First-principles data

At the r²SCAN level, the 99Ru Mössbauer spectrum of RuAlSi (P-1) shows an isomer shift against Ru metal (Ru) of -0.44 mm/s, a quadrupole coupling (Ru) of 0.39 mm/s, a field gradient Vzz (Ru) of 5.09 ×10²¹ V/m² and a field gradient's asymmetry (Ru) of 0.29. According to r²SCAN, the 99Ru Mössbauer spectrum of CeRuSi2 (P21/m) has an isomer shift against Ru metal (Ru) of -0.24 mm/s, a quadrupole coupling (Ru) of -0.31 mm/s, a field gradient Vzz (Ru) of -4.01 ×10²¹ V/m² and a field gradient's asymmetry (Ru) of 0.23. According to r²SCAN, the 99Ru Mössbauer spectrum of ScRuSn (#129) has an isomer shift against Ru metal (Ru) of -0.41 mm/s, a quadrupole coupling (Ru) of 0.29 mm/s, a field gradient Vzz (Ru) of 3.78 ×10²¹ V/m² and a field gradient's asymmetry (Ru) of 0.00. According to r²SCAN, the 99Ru Mössbauer spectrum of RuIrGaAl (#216) has an isomer shift against Ru metal (Ru) of -0.58 mm/s and a quadrupole coupling (Ru) of 0.00 mm/s. According to r²SCAN+rVV10, the 99Ru Mössbauer spectrum of C16H18RuS2 (#2) has an isomer shift against Ru metal (Ru) of -0.54 mm/s, a quadrupole coupling (Ru) of 0.33 mm/s, a field gradient Vzz (Ru) of 4.20 ×10²¹ V/m² and a field gradient's asymmetry (Ru) of 0.97. According to r²SCAN, the 99Ru Mössbauer spectrum of ZrRuPdGa (I-4m2) has an isomer shift against Ru metal (Ru) of -0.39 mm/s, a quadrupole coupling (Ru) of 0.17 mm/s, a field gradient Vzz (Ru) of 2.25 ×10²¹ V/m² and a field gradient's asymmetry (Ru) of 0.00. At the r²SCAN+rVV10 level, the 99Ru Mössbauer spectrum of C12H8Br2N2O2Ru (#7) shows an isomer shift against Ru metal (Ru) of -0.17 mm/s, a quadrupole coupling (Ru) of 0.96 mm/s, a field gradient Vzz (Ru) of 12.4 ×10²¹ V/m² and a field gradient's asymmetry (Ru) of 0.15. According to r²SCAN, the 99Ru Mössbauer spectrum of RuPt2Au (R-3m) has an isomer shift against Ru metal (Ru) of -0.25 mm/s, a quadrupole coupling (Ru) of 0.07 mm/s, a field gradient Vzz (Ru) of 0.96 ×10²¹ V/m² and a field gradient's asymmetry (Ru) of 0.00. According to r²SCAN, the 99Ru Mössbauer spectrum of Y2NiRu3 (R-3m) has an isomer shift against Ru metal (Ru) of 0.18 mm/s, a quadrupole coupling (Ru) of 0.29 mm/s, a field gradient Vzz (Ru) of 3.72 ×10²¹ V/m² and a field gradient's asymmetry (Ru) of 0.08. According to r²SCAN, the 99Ru Mössbauer spectrum of Y3Ru2Si3 (#63) has an isomer shift against Ru metal (Ru) of -0.26 mm/s, a quadrupole coupling (Ru) of -0.40 mm/s, a field gradient Vzz (Ru) of -5.18 ×10²¹ V/m² and a field gradient's asymmetry (Ru) of 0.36. According to r²SCAN, the 99Ru Mössbauer spectrum of V5Ru2 (C2/m) has an isomer shift against Ru metal (Ru) of 0.18 mm/s, a quadrupole coupling (Ru) of 0.25 mm/s, a field gradient Vzz (Ru) of 3.29 ×10²¹ V/m² and a field gradient's asymmetry (Ru) of 0.45. At the r²SCAN+rVV10 level, the 99Ru Mössbauer spectrum of Y3Ru2 (#139) shows an isomer shift against Ru metal (Ru) of -0.11 mm/s, a quadrupole coupling (Ru) of 0.20 mm/s, a field gradient Vzz (Ru) of 2.61 ×10²¹ V/m² and a field gradient's asymmetry (Ru) of 0.00.